DFT results

With DFT (r2SCAN), we obtain for PdSiSe [Pca2_1] (remark: doubtful: the gap is so narrow that the bands may be inverted) an average electron effective mass of 0.13 m_e.
With PET-OMAD-S+D3(BJ) (machine-learned potential), we obtain for NbSCl2 [C2] a Hill shear modulus of 24.64 GPa, an E_VRH of 59.83 GPa and a Poisson's ratio from the Hill-averaged bulk and shear moduli of 0.214.
With rev-vdW-DF2, we obtain for Sr2MgBr6 [C2/m] a formation enthalpy of -2.16 eV atom⁻¹.
Calculations on LaRhH6 [R-3m] with DFT (r2SCAN) yield a C13 of 38.58 GPa, a C33 of 110.0 GPa, a C44 of 38.85 GPa, a Poisson's ratio from the Hill-averaged bulk and shear moduli of 0.237, a longitudinal sound velocity v_l (polycrystalline) of 4.835 km/s and a polycrystalline transverse sound velocity of 2.838 km/s.